Relaxed structures from a DFT study of these cases:
- W on Ga's site with added H near the interface of amorphous HfO2 on amorphous InGaZnO4
- W on Ga's site near the interface of amorphous HfO2 on amorphous InGaZnO4

They can include metastable forms and reference structures, such as a clean host or a free molecule. Learned potentials proposed many of the starting structures, and made any amorphous part.

A periodic cell (Ga19HHf40In20O160WZn20, charge +1, net moment 1 μB), relaxed in HSE06:
261
Lattice="11 0 0 0 11 0 0 0 26.3517" pbc="T T T"
O 7.811 1.056 0.065
O 5.998 8.405 0.11
In 1.678 9.312 0.243
O 4.335 5.734 0.434
O 5.127 0.092 0.463
Ga 0.825 4.334 0.736
O 3.394 8.287 0.669
In 9.474 2.157 0.893
O 10.326 5.59 0.883
Zn 5.198 2.027 1.018
O 0.166 7.966 1.118
O 7.598 9.775 1.515
Zn 6.95 7.532 1.613
O 7.152 5.441 1.699
In 4.803 9.575 1.817
In 1.85 1.038 1.92
In 9.665 9.584 1.862
O 0.727 10.288 1.851
O 0.755 2.861 2.017
O 1.81 5.384 1.971
Zn 7.247 0.597 2.069
O 3.613 2.152 2.201
In 3.604 6.612 2.209
Ga 8.962 5.514 2.251
O 8.769 7.465 2.29
O 6.577 2.427 2.391
Ga 0.62 6.776 2.464
O 9.261 0.819 2.587
O 9.195 3.658 2.667
O 5.318 7.762 2.786
O 3.181 10.441 2.842
Zn 2.898 3.774 2.902
Zn 6.156 4.239 2.91
O 1.957 7.826 3.115
O 5.824 10.858 3.382
O 4.459 4.894 3.457
O 10.433 5.932 3.627
Ga 1.606 9.61 3.574
Zn 4.216 0.944 3.707
In 0.082 3.865 3.805
Zn 8.066 2.497 3.857
O 10.275 9.319 3.926
O 1.204 0.601 4.081
O 7.656 6.03 4.521
In 9.091 7.632 4.502
In 10.167 0.405 4.564
O 1.972 4.04 4.6
In 5.768 7.248 4.758
Ga 6.826 10.423 4.831
O 3.659 6.848 4.953
O 7.275 8.697 4.962
O 8.13 0.78 5.136
O 6.719 3.365 5.056
O 10.241 2.622 5.203
O 3.724 1.73 5.387
O 1.992 9.389 5.445
In 3.652 4.851 5.521
Ga 7.251 4.894 5.911
In 1.984 0.669 6.056
Zn 5.397 2.213 6.086
Ga 2.977 8.004 6.155
O 5.961 0.144 6.303
O 5.674 5.752 6.347
O 9.955 7.497 6.422
O 10.96 10.803 6.475
O 4.735 8.521 6.685
Zn 0.364 8.834 6.673
Ga 10.681 3.029 6.943
Ga 7.759 1.061 7.013
O 0.131 4.747 7.366
O 8.331 4.971 7.417
O 1.836 7.384 7.441
Ga 4.842 10.2 7.395
O 3.393 4.433 7.534
Ga 9.839 6.068 7.514
O 1.034 1.926 7.629
O 3.102 10.754 7.624
O 6.493 2.287 7.691
O 9.201 2.22 7.768
Zn 5.656 7.121 7.76
O 8.455 10.573 7.805
Zn 1.829 5.523 8.033
In 10.326 0.375 8.408
O 0.599 9.484 8.788
In 7.821 3.504 8.945
O 7.15 7.617 8.866
O 5.571 10.464 9.048
Zn 2.142 2.222 9.142
Ga 2.354 10.013 9.147
Ga 4.304 4.527 9.228
O 4.569 6.442 9.209
O 10.279 6.587 9.29
Zn 5.533 1.431 9.442
In 7.581 9.534 9.43
O 4.011 2.678 9.594
Ga 0.152 8.089 9.905
O 3.577 8.857 9.874
O 6.171 4.577 9.973
O 2.483 5.298 10.054
O 2.252 0.429 10.263
O 7.119 2.077 10.317
O 10.084 0.875 10.378
Ga 3.257 7.046 10.447
O 9.093 3.972 10.607
In 6.379 6.657 10.582
Ga 9.701 5.678 10.822
Ga 4.829 9.862 10.829
O 1.458 2.686 10.959
O 9.857 8.855 10.981
O 1.538 7.732 11.069
In 8.166 0.453 11.228
O 5.045 0.549 11.443
Zn 0.678 0.742 11.439
O 6.104 8.706 11.463
H 10.443 9.505 11.478
In 3.447 1.802 11.641
Ga 1.775 4.358 11.611
O 8.28 6.512 11.628
Zn 6.735 3.307 11.739
O 0.121 5.255 11.91
O 4.537 6.676 11.868
O 3.571 3.89 12.17
In 9.797 3.138 12.433
O 0.486 10.005 12.541
O 3.188 9.292 12.609
O 7.99 2.028 12.821
In 8.848 8.343 12.838
Ga 4.403 5.257 12.982
W 1.638 8.458 12.976
O 6.208 4.525 13.138
O 8.497 10.425 13.089
O 10.927 1.6 13.165
Zn 5.674 8.198 13.293
O 10.802 7.587 13.431
O 2.858 1.021 13.49
O 1.331 3.937 13.576
O 2.233 6.681 13.58
Zn 7.819 5.717 13.676
O 9.452 4.583 13.933
O 7.36 7.535 13.939
Zn 10.401 10.807 13.908
Hf 0.416 5.703 14.128
Zn 3.465 10.338 14.375
Hf 1.513 2.13 14.46
Hf 7.657 0.862 14.606
O 4.385 5.524 14.821
O 4.617 8.479 14.846
O 5.813 2.123 14.998
O 1.887 8.843 14.971
Hf 5.792 4.123 15.286
O 6.537 10.51 15.423
O 9.264 10.943 15.47
O 0.868 0.358 15.642
Hf 3.19 7.144 15.643
O 8.559 2.358 15.736
O 7.369 5.184 15.775
O 10.257 5.994 15.816
O 2.882 2.673 15.873
O 0.154 2.884 15.856
O 1.715 5.644 15.907
Hf 9.298 4.228 16.129
O 4.007 10.74 16.188
Hf 4.57 1.584 16.588
Hf 5.615 9.22 16.623
Hf 10.176 1.25 16.687
Hf 1.021 9.65 16.829
O 5.201 3.75 17.082
O 7.244 8.055 17.071
O 10.531 8.203 17.147
O 4.481 7.534 17.257
O 2.057 7.837 17.282
Hf 0.484 6.397 17.45
Hf 1.789 3.43 17.467
O 10.871 4.322 17.648
O 8.428 4.631 17.924
Hf 7.032 6.071 17.937
O 10.427 10.588 17.888
O 5.808 1.361 18.098
Hf 8.869 8.808 18.179
O 2.235 10.272 18.247
O 9.296 1.977 18.359
O 3.406 2.341 18.351
O 0.965 1.931 18.451
O 2.056 5.203 18.592
O 5.127 9.728 18.62
O 7.884 10.48 18.618
Hf 3.394 8.512 18.979
Hf 5.23 3.233 19.159
O 5.832 5.233 19.183
O 8.15 7.152 19.191
Hf 9.831 3.754 19.339
O 10.542 6.105 19.351
Hf 2.491 0.85 19.646
Hf 9.551 0.413 19.709
Hf 6.203 0.157 19.794
O 1.531 7.84 19.779
O 9.855 9.05 19.99
O 6.816 2.564 20.204
O 4.511 1.273 20.392
Hf 1.32 5.816 20.39
O 8.585 4.747 20.511
O 4.138 7.482 20.545
O 0.476 0.209 20.592
O 2.95 9.952 20.577
O 0.41 4.023 20.714
O 9.664 2.195 20.815
O 4.224 3.908 20.796
Hf 9.198 6.632 20.945
O 7.991 0.183 20.992
Hf 0.658 9.166 21.092
O 2.235 2.039 21.325
O 5.91 9.853 21.485
Hf 4.498 5.769 21.706
Hf 7.472 3.586 21.78
O 0.05 7.031 21.792
Hf 0.355 2.23 21.893
O 7.887 7.812 21.882
O 2.419 5.934 22.055
O 6.413 5.286 22.155
Hf 4.074 2.348 22.304
Hf 4.075 9.265 22.257
Hf 7.836 9.763 22.428
O 1.995 8.71 22.601
O 10.021 9.573 22.579
O 3.967 0.233 22.837
O 6.079 2.48 22.909
O 8.825 5.546 22.857
O 4.965 7.402 23.081
O 4.045 4.304 23.233
O 8.616 2.884 23.313
O 0.566 0.807 23.458
O 0.326 3.381 23.542
Hf 7.17 6.715 23.546
Hf 1.431 7 23.501
O 8.445 0.071 24.046
O 7.165 8.734 24.121
O 3.192 2.11 24.279
Hf 9.619 4.395 24.385
Hf 10.337 10.421 24.402
O 3.885 9.283 24.505
O 6.057 0.311 24.563
Hf 7.21 2.016 24.615
O 10.993 6.027 24.598
O 2.87 6.372 24.73
Hf 4.061 0.254 24.876
O 5.808 5.834 24.852
O 0.548 8.625 24.904
Hf 1.149 2.057 25.013
Hf 3.937 4.367 25.203
O 8.412 6.335 25.248
Hf 4.513 7.443 25.325
O 5.495 3.069 25.739
O 8.175 3.603 25.663
Hf 7.214 10.024 25.787
O 10.732 0.8 25.919
Hf 10.073 7.266 25.894
O 9.242 9.237 25.901
O 10.689 3.326 25.954
O 2.2 3.689 26.009
O 2.32 0.387 26.119
Zn 6.816 4.887 26.238

A periodic cell (Ga19HHf40In20O160WZn20, charge +1, net moment 1 μB), relaxed in HSE06:
261
Lattice="11 0 0 0 11 0 0 0 26.3517" pbc="T T T"
O 7.813 1.042 0.059
O 6.007 8.392 0.109
In 1.687 9.302 0.232
O 4.344 5.72 0.423
O 5.135 0.076 0.451
Ga 0.843 4.325 0.724
O 3.403 8.275 0.653
In 9.47 2.156 0.885
O 10.341 5.58 0.866
Zn 5.206 2.011 1.009
O 0.179 7.954 1.109
O 7.612 9.764 1.511
Zn 6.963 7.524 1.613
O 7.162 5.433 1.706
In 4.81 9.562 1.808
O 0.734 10.28 1.84
In 1.86 1.029 1.91
In 9.677 9.57 1.857
O 0.777 2.855 2.007
O 1.824 5.374 1.964
Zn 7.256 0.584 2.071
O 3.625 2.14 2.194
Ga 8.979 5.505 2.237
In 3.621 6.597 2.196
O 8.782 7.455 2.292
O 6.591 2.416 2.382
Ga 0.638 6.768 2.458
O 9.266 0.821 2.589
O 9.211 3.65 2.654
O 5.327 7.752 2.781
O 3.189 10.434 2.826
Zn 2.916 3.764 2.899
Zn 6.175 4.222 2.92
O 1.974 7.819 3.107
O 5.834 10.844 3.381
O 4.475 4.882 3.46
O 10.449 5.921 3.616
Ga 1.616 9.602 3.564
Zn 4.224 0.931 3.701
In 0.098 3.855 3.795
Zn 8.097 2.479 3.854
O 10.295 9.306 3.918
O 1.216 0.595 4.073
O 7.669 6.016 4.528
In 9.109 7.617 4.501
In 10.184 0.388 4.565
O 1.987 4.027 4.596
In 5.787 7.228 4.751
Ga 6.839 10.406 4.828
O 3.679 6.841 4.949
O 7.29 8.681 4.955
O 8.151 0.752 5.146
O 6.741 3.347 5.051
O 10.242 2.616 5.189
O 3.745 1.708 5.39
O 2.023 9.395 5.432
In 3.658 4.847 5.524
Ga 7.263 4.877 5.916
In 2.004 0.641 6.051
Zn 5.428 2.19 6.075
Ga 3.002 8.008 6.142
O 5.985 0.128 6.306
O 5.685 5.736 6.354
O 9.965 7.489 6.424
O 10.98 10.784 6.475
O 4.757 8.513 6.687
Zn 0.385 8.818 6.694
Ga 10.687 3.024 6.929
Ga 7.779 1.024 7.026
O 0.139 4.743 7.351
O 8.339 4.957 7.424
O 1.85 7.4 7.421
Ga 4.862 10.188 7.402
O 3.383 4.445 7.542
Ga 9.844 6.061 7.521
O 1.043 1.918 7.612
O 3.119 10.739 7.64
O 6.516 2.265 7.696
O 9.214 2.206 7.759
Zn 5.687 7.119 7.759
O 8.491 10.551 7.838
Zn 1.819 5.548 8.033
In 10.355 0.38 8.415
O 0.597 9.491 8.809
O 7.182 7.599 8.873
In 7.842 3.491 8.953
O 5.625 10.463 9.036
Zn 2.176 2.248 9.094
Ga 4.309 4.54 9.223
O 4.58 6.461 9.215
Ga 2.353 10.011 9.167
O 10.309 6.573 9.286
Zn 5.561 1.437 9.418
In 7.702 9.483 9.481
O 4.03 2.679 9.577
O 3.588 8.875 9.905
O 6.164 4.574 9.968
Ga 0.059 8.142 9.96
O 2.493 5.322 10.053
O 2.239 0.451 10.256
O 7.11 2.103 10.349
O 10.044 0.919 10.377
Ga 3.254 7.067 10.445
O 9.137 3.96 10.587
In 6.381 6.64 10.576
Ga 9.709 5.679 10.812
Ga 4.918 9.87 10.763
O 1.473 2.721 10.911
O 9.703 8.856 10.921
O 1.51 7.747 11.062
In 8.134 0.467 11.261
O 5.061 0.539 11.44
Zn 0.661 0.877 11.377
O 6.133 8.686 11.458
In 3.46 1.793 11.605
Ga 1.776 4.377 11.597
O 8.253 6.434 11.645
Zn 6.688 3.32 11.761
H 10.703 9.678 11.803
O 0.128 5.277 11.915
O 4.523 6.689 11.89
O 3.576 3.885 12.148
In 9.754 3.14 12.439
O 0.397 10.015 12.457
O 3.103 9.29 12.642
In 8.784 8.38 12.742
O 7.96 2.054 12.869
Ga 4.393 5.245 12.983
W 1.595 8.389 12.98
O 10.953 1.63 13.153
O 6.177 4.529 13.166
O 8.487 10.472 13.15
Zn 5.623 8.152 13.273
O 10.785 7.601 13.414
O 2.87 1.021 13.466
O 1.361 3.958 13.562
O 2.226 6.666 13.58
Zn 7.805 5.744 13.66
O 9.474 4.593 13.931
O 7.348 7.579 13.911
Zn 10.382 10.876 13.928
Hf 0.387 5.688 14.123
Hf 1.559 2.163 14.441
Zn 3.412 10.319 14.356
Hf 7.67 0.895 14.671
O 4.345 5.544 14.823
O 4.605 8.47 14.859
O 1.844 8.803 14.978
O 5.817 2.201 15.114
Hf 5.76 4.192 15.352
O 9.272 10.989 15.515
O 0.872 0.347 15.594
O 6.499 10.608 15.557
O 8.618 2.396 15.749
O 7.393 5.208 15.675
Hf 3.16 7.144 15.66
O 2.974 2.731 15.836
O 10.25 6.022 15.812
O 0.246 2.904 15.853
O 1.699 5.625 15.922
Hf 9.23 4.293 16.136
O 3.935 10.707 16.171
Hf 4.55 1.498 16.582
Hf 5.611 9.186 16.63
Hf 10.231 1.303 16.715
Hf 0.981 9.652 16.823
O 7.174 7.971 17.107
O 10.488 8.206 17.172
O 5.416 4.143 17.273
O 4.451 7.502 17.289
O 2.022 7.844 17.286
Hf 1.781 3.467 17.414
Hf 0.453 6.405 17.461
O 10.812 4.323 17.641
O 8.317 4.654 17.933
O 10.432 10.613 17.89
O 5.806 1.427 18.083
Hf 6.84 6.024 18.052
Hf 8.814 8.742 18.216
O 2.211 10.281 18.229
O 3.424 2.382 18.287
O 0.979 1.927 18.371
O 9.281 1.977 18.369
O 2.022 5.205 18.581
O 5.099 9.762 18.583
O 7.858 10.439 18.617
Hf 3.353 8.542 18.976
Hf 5.195 3.247 19.193
O 8.061 7.121 19.235
Hf 9.784 3.767 19.338
O 10.504 6.104 19.347
O 5.723 5.361 19.535
Hf 2.471 0.859 19.63
Hf 9.53 0.403 19.695
Hf 6.195 0.172 19.786
O 1.517 7.829 19.775
O 9.835 9.012 19.989
O 6.783 2.557 20.207
O 4.48 1.272 20.351
Hf 1.299 5.8 20.396
O 8.545 4.745 20.514
O 0.444 0.21 20.57
O 4.151 7.588 20.56
O 2.905 9.972 20.562
O 0.381 4.01 20.694
O 9.624 2.201 20.818
O 4.132 3.859 20.792
O 7.979 0.184 20.983
Hf 9.181 6.624 20.958
Hf 0.648 9.164 21.091
O 2.204 2.016 21.316
O 5.906 9.867 21.459
Hf 4.582 5.76 21.568
Hf 7.484 3.548 21.796
O 0.057 7.003 21.788
Hf 0.328 2.221 21.89
O 7.877 7.807 21.89
O 2.473 5.951 21.996
O 6.428 5.232 22.212
Hf 4.081 9.225 22.227
Hf 4.058 2.339 22.307
Hf 7.823 9.761 22.428
O 1.993 8.7 22.584
O 10.02 9.563 22.565
O 3.962 0.215 22.818
O 6.076 2.444 22.895
O 8.845 5.54 22.851
O 4.997 7.375 23.041
O 4.067 4.292 23.201
O 8.614 2.874 23.341
O 0.557 0.798 23.445
O 0.324 3.375 23.531
Hf 7.17 6.699 23.549
Hf 1.462 6.975 23.472
O 8.447 0.05 24.04
O 7.157 8.726 24.119
O 3.193 2.099 24.267
Hf 9.62 4.398 24.399
Hf 10.338 10.408 24.397
O 3.898 9.256 24.477
O 6.06 0.298 24.554
Hf 7.193 2.015 24.63
O 0.02 6.014 24.585
O 2.893 6.349 24.708
Hf 4.063 0.228 24.85
O 5.821 5.825 24.86
O 0.561 8.614 24.889
Hf 1.149 2.046 25.002
Hf 3.943 4.362 25.163
O 8.436 6.318 25.238
Hf 4.527 7.429 25.313
O 5.503 3.055 25.724
O 8.181 3.596 25.686
Hf 7.219 10.013 25.783
O 10.734 0.789 25.909
O 10.698 3.314 25.948
Hf 10.098 7.258 25.876
O 9.251 9.22 25.892
O 2.206 3.684 25.983
O 2.326 0.373 26.099
Zn 6.805 4.87 26.253

A periodic cell (Ga19HHf40In20O160WZn20, net moment 2 μB), relaxed in HSE06:
261
Lattice="11 0 0 0 11 0 0 0 26.3517" pbc="T T T"
O 7.83 1.063 0.058
O 6.002 8.404 0.105
In 1.682 9.309 0.242
O 4.328 5.739 0.437
O 5.134 0.092 0.458
Ga 0.813 4.332 0.735
O 3.397 8.287 0.672
In 9.496 2.146 0.91
O 10.315 5.584 0.877
Zn 5.201 2.03 1.025
O 0.172 7.961 1.111
O 7.598 9.78 1.508
Zn 6.948 7.524 1.613
O 7.149 5.434 1.703
In 4.804 9.576 1.816
O 0.726 10.285 1.842
In 1.848 1.032 1.927
In 9.665 9.585 1.859
O 0.735 2.849 2.008
O 1.805 5.38 1.96
Zn 7.253 0.605 2.057
O 3.608 2.144 2.196
In 3.609 6.608 2.231
Ga 8.957 5.514 2.254
O 8.774 7.468 2.269
O 6.593 2.429 2.376
Ga 0.622 6.772 2.458
O 9.272 0.801 2.582
O 9.196 3.655 2.671
O 5.325 7.767 2.787
O 3.177 10.434 2.841
Zn 2.897 3.768 2.893
Zn 6.173 4.234 2.952
O 1.956 7.825 3.105
O 4.452 4.884 3.437
O 5.822 10.864 3.354
O 10.431 5.933 3.618
Ga 1.593 9.605 3.577
Zn 4.209 0.933 3.714
In 0.08 3.865 3.812
Zn 8.069 2.497 3.87
O 10.295 9.315 3.914
O 1.205 0.597 4.08
O 7.668 6.05 4.511
In 9.105 7.638 4.5
In 10.17 0.403 4.571
O 1.97 4.055 4.579
In 5.775 7.29 4.776
Ga 6.838 10.448 4.802
O 3.661 6.846 4.92
O 7.301 8.725 4.932
O 6.692 3.408 5.003
O 8.139 0.798 5.127
O 10.241 2.616 5.203
O 3.707 1.742 5.371
O 1.987 9.376 5.439
In 3.663 4.854 5.503
Ga 7.25 4.91 5.9
In 1.978 0.669 6.068
Zn 5.372 2.234 6.091
Ga 2.986 7.995 6.14
O 5.947 0.181 6.235
O 5.684 5.783 6.333
O 9.969 7.496 6.416
O 10.952 10.799 6.469
O 4.756 8.528 6.627
Zn 0.386 8.829 6.69
Ga 7.738 1.056 7.025
Ga 10.671 3.008 6.956
O 0.134 4.734 7.332
Ga 4.854 10.216 7.35
O 8.333 4.975 7.399
O 1.854 7.343 7.415
O 3.413 4.366 7.489
Ga 9.851 6.057 7.499
O 1.038 1.921 7.633
O 6.506 2.331 7.641
O 3.101 10.73 7.6
O 9.197 2.209 7.779
Zn 5.65 7.135 7.776
O 8.432 10.566 7.813
Zn 1.847 5.471 8.002
In 10.312 0.34 8.412
O 0.651 9.48 8.756
In 7.782 3.513 8.932
O 7.074 7.641 8.949
O 5.598 10.512 8.945
O 4.494 6.414 9.112
Zn 2.139 2.2 9.163
Ga 4.301 4.513 9.212
Ga 2.424 10.005 9.168
O 10.264 6.58 9.27
Zn 5.482 1.344 9.532
In 7.444 9.586 9.461
O 4.009 2.674 9.617
Ga 0.183 8.074 9.86
O 3.655 8.868 9.906
O 6.159 4.62 9.973
O 2.447 5.232 9.989
O 2.249 0.424 10.27
O 7.073 2.102 10.317
O 10.091 0.892 10.371
Ga 3.219 7.026 10.357
O 9.064 3.973 10.601
In 6.321 6.716 10.677
Ga 9.69 5.676 10.806
O 9.91 8.879 10.932
O 1.451 2.666 10.987
O 1.563 7.702 10.991
In 8.168 0.473 11.196
Ga 4.61 9.736 11.29
O 5.002 0.523 11.45
Zn 0.675 0.724 11.447
H 10.508 9.513 11.436
Ga 1.767 4.359 11.582
O 8.281 6.518 11.63
In 3.444 1.834 11.673
Zn 6.692 3.386 11.696
O 4.463 6.625 11.741
O 6.124 8.739 11.678
O 0.107 5.229 11.901
O 3.541 3.929 12.206
In 9.776 3.141 12.424
O 0.513 9.996 12.544
O 3.372 9.37 12.687
O 7.953 2.025 12.811
In 8.973 8.328 12.778
Ga 4.298 5.367 13.016
W 1.68 8.455 12.971
O 8.547 10.428 13.033
O 6.187 4.581 13.13
O 10.877 1.589 13.174
O 10.84 7.553 13.449
O 2.832 1.073 13.521
O 1.295 3.924 13.598
O 2.305 6.651 13.605
Zn 7.824 5.743 13.664
Zn 6.13 8.692 13.663
O 9.442 4.567 13.939
Zn 10.388 10.779 13.911
Hf 0.426 5.712 14.131
O 7.627 7.568 14.058
Zn 3.454 10.367 14.383
Hf 7.594 0.826 14.514
Hf 1.449 2.135 14.461
O 4.372 5.465 14.866
O 4.715 8.31 14.945
O 5.787 2.053 14.996
O 1.993 8.869 15.031
O 6.463 10.27 15.022
Hf 5.81 4.088 15.233
O 9.133 10.884 15.463
O 0.774 0.311 15.612
O 8.488 2.333 15.692
Hf 3.206 7.137 15.659
O 7.351 5.171 15.786
O 10.248 5.965 15.822
O 2.8 2.622 15.921
O 0.081 2.83 15.893
O 1.705 5.633 15.922
Hf 9.294 4.193 16.112
O 4.111 10.739 16.169
Hf 10.066 1.188 16.632
Hf 4.525 1.621 16.607
Hf 5.596 9.197 16.618
Hf 1.04 9.625 16.818
O 5.186 3.707 17.036
O 7.255 8.079 17.058
O 10.539 8.199 17.132
O 4.488 7.57 17.338
O 2.06 7.814 17.319
Hf 0.479 6.385 17.439
Hf 1.764 3.416 17.516
O 10.875 4.321 17.655
O 8.44 4.62 17.916
Hf 7.056 6.073 17.889
O 10.421 10.584 17.878
O 5.804 1.352 18.09
Hf 8.88 8.816 18.163
O 2.253 10.296 18.228
O 9.291 1.972 18.333
O 3.409 2.346 18.38
O 0.967 1.98 18.596
O 2.058 5.192 18.614
O 5.127 9.739 18.646
O 7.884 10.489 18.587
Hf 3.397 8.517 18.993
Hf 5.248 3.246 19.146
O 5.843 5.226 19.107
O 8.162 7.154 19.169
Hf 9.834 3.739 19.328
O 10.547 6.117 19.349
Hf 9.565 0.413 19.695
Hf 2.495 0.856 19.67
Hf 6.198 0.149 19.783
O 1.536 7.851 19.807
O 9.855 9.06 19.985
O 6.829 2.591 20.2
O 4.526 1.279 20.408
Hf 1.312 5.824 20.394
O 8.588 4.749 20.498
O 0.478 0.204 20.61
O 4.138 7.489 20.572
O 2.946 9.962 20.593
O 0.389 4.042 20.741
O 9.669 2.187 20.799
O 4.254 3.924 20.795
Hf 9.193 6.633 20.928
O 7.996 0.171 20.971
Hf 0.654 9.169 21.105
O 2.244 2.051 21.35
O 5.912 9.855 21.496
Hf 4.482 5.777 21.732
Hf 7.477 3.61 21.782
O 0.036 7.037 21.8
Hf 0.355 2.24 21.889
O 7.889 7.812 21.88
O 6.406 5.305 22.145
O 2.405 5.931 22.066
Hf 4.087 2.353 22.306
Hf 4.075 9.27 22.265
Hf 7.838 9.765 22.42
O 1.994 8.712 22.613
O 10.02 9.571 22.584
O 3.972 0.241 22.843
O 6.09 2.496 22.914
O 8.807 5.529 22.851
O 4.964 7.408 23.098
O 4.041 4.307 23.241
O 8.639 2.873 23.293
O 0.564 0.809 23.458
O 0.333 3.382 23.546
Hf 1.422 7.003 23.506
Hf 7.166 6.721 23.55
O 8.448 0.082 24.037
O 7.17 8.742 24.117
O 3.199 2.117 24.287
Hf 9.617 4.395 24.377
Hf 10.338 10.423 24.403
O 3.886 9.29 24.512
O 6.062 0.32 24.562
Hf 7.235 2.01 24.601
O 10.985 6.027 24.6
O 2.863 6.376 24.732
Hf 4.066 0.26 24.882
O 5.806 5.834 24.855
O 0.545 8.626 24.905
Hf 1.15 2.056 25.012
Hf 3.931 4.366 25.212
O 8.408 6.351 25.238
Hf 4.509 7.442 25.333
O 8.159 3.618 25.629
O 5.488 3.08 25.753
Hf 7.213 10.027 25.786
O 10.74 0.796 25.92
O 10.677 3.32 25.95
Hf 10.066 7.268 25.896
O 9.242 9.243 25.898
O 2.19 3.691 26.01
O 2.323 0.387 26.118
Zn 6.787 4.865 26.252
